According to r²SCAN, monoclinic Ca2Ge2Ir (C2/m) has a heat of formation of -0.76 eV/atom.
According to r²SCAN, hexagonal AlPd6Sb2 (P-62m) has a heat of formation of -0.59 eV/atom.
At the r²SCAN level, tetragonal FeZr4 (I4/m) shows a heat of formation of 0.03 eV/atom.
At the r²SCAN level, rhombohedral C4KMg3O12 (R32) shows a heat of formation of -2.01 eV/atom.
At the r²SCAN level, ScZr2Ir4Zn (R-3m) shows a heat of formation of -0.86 eV/atom.
At the r²SCAN level, orthorhombic CuLa4N2 (Cmcm) shows a heat of formation of -0.86 eV/atom.
According to r²SCAN, orthorhombic strontium zinc oxysulfide (P2_12_12_1) has a heat of formation of -2.01 eV/atom.
According to r²SCAN+U, monoclinic CeF8Na2V (P2/m) has a heat of formation of -3.51 eV/atom.